DFT results

formula & space group & system & method & remark & result \\
\hline
Au1 Ga2 & Fm3̄m & biaxially strained by +3% in the (001) plane, cell otherwise fixed & PBEsol & doubtful & strain energy 18.52 meV/atom \\
C2 Hf1 Si1 & P4̄m2 & uniaxial strain ∥ [100]: -3% & SCAN & - & strain energy 11.60 meV/atom; uniaxial stress (tension positive) -9.431 GPa \\
graphite (carbon) & P6₃/mmc & (0001)-plane biaxial strain: +2.4% & PBE+D2 & - & strain energy 36.49 meV/atom; mean biaxial stress (tension positive) 26.91 GPa \\
Ba1 Cu2 S2 & I4/mmm & (001)-plane biaxial strain: +1.5% & PBE & - & strain energy 2.911 meV/atom; mean biaxial stress (tension positive) 1.625 GPa \\
Al1 N3 Sc2 & P3̄m1 & (101̄0)-plane biaxial strain: +3% & PET-OMat-S (machine-learned potential) & - & strain energy 23.90 meV/atom; mean biaxial stress (tension positive) 11.45 GPa \\
cesium auride & Pm3̄m & biaxially strained by +2.4% in the (110) plane, cell otherwise fixed & SevenNet-0 (machine-learned potential) & - & strain energy 3.541 meV/atom; mean biaxial stress (tension positive) 0.526 GPa \\
hexagonal close-packed lithium & - & uniaxial strain ∥ [0001]: -3% & revPBE+D3(BJ) & doubtful: the k-mesh, or the interpolation on it, may be too coarse & strain energy 2.434 meV/atom; uniaxial stress (tension positive) -0.587 GPa \\
Ga1 Ge1 H1 Sr1 & P3m1 & (0001)-plane biaxial strain: +3% & MS2 & - & strain energy 14.84 meV/atom; mean biaxial stress (tension positive) 4.190 GPa \\
zinc-blende CdSe & F-43m & -0.8% uniaxial strain along [001] & bond-order (force field) & - & strain energy 0.238 meV/atom; uniaxial stress (tension positive) -0.292 GPa \\
aluminum arsenide & - & (110)-plane biaxial strain: -0.75% & GFN1-xTB (tight binding) & - & strain energy 0.895 meV/atom; mean biaxial stress (tension positive) -0.891 GPa \\
rock-salt NaCl & Fm-3m & -1.5% biaxial strain in the (001) plane & LDA & - & strain energy 2.397 meV/atom; mean biaxial stress (tension positive) -1.330 GPa \\
wurtzite boron phosphide & P6₃mc & (112̄0)-plane biaxial strain: +1.6% & MACE-MPA-0+D3(BJ) (machine-learned potential) & - & strain energy 6.274 meV/atom; mean biaxial stress (tension positive) 5.383 GPa \\
rhombohedral potassium niobate & R3m & (0001)-plane biaxial strain: -1.5% & PBEsol & - & strain energy 5.831 meV/atom; mean biaxial stress (tension positive) -4.668 GPa \\
ordered Si₀.₅Ge₀.₅ & Pmma & (001)-plane biaxial strain: -1% & GFN1-xTB (tight binding) & - & strain energy 1.748 meV/atom; mean biaxial stress (tension positive) -1.216 GPa \\
Ca1 Mg2 Sb2 & P3̄m1 & (0001)-plane biaxial strain: -0.5% & PET-OMAD-S+D3(BJ) (machine-learned potential) & - & strain energy 0.426 meV/atom; mean biaxial stress (tension positive) -0.520 GPa \\
zincblende beryllium sulfide & F4̄3m & uniaxial strain ∥ [110]: +1% & PET-OMAD-S (machine-learned potential) & - & strain energy 0.658 meV/atom; uniaxial stress (tension positive) 1.524 GPa \\